| Crystal | Case | Theory | Remark | Kinetic energy associated with the fragment's normal velocity at 231.97 fs [eV] | Kinetic energy associated with the fragment's normal velocity at 280.81 fs [eV] | Kinetic energy associated with the fragment's normal velocity at 336.7 fs [eV] |
|---|---|---|---|---|---|---|
| initially bare amorphous HfO2 surface modified by 5.0 added HCl per nm² | recoil ejection of HfCl3 from the surface, single trajectory, E_recoil = 11.77 eV, HfCl3 with its bridging ligands kicked collectively along the outward normal, 3 Hf–O + 2 Cl–Hf bonds to the surface, Hf depth 2.27 Å below the top atom, cell area 1.19 nm², 0 K, leaving fragment = kicked atoms + ligands still attached − any lost | r2SCAN molecular dynamics | may be off, as the trajectory didn't conserve energy well; a learned potential made the glass | 1.73 | 1.46 | 1.09 |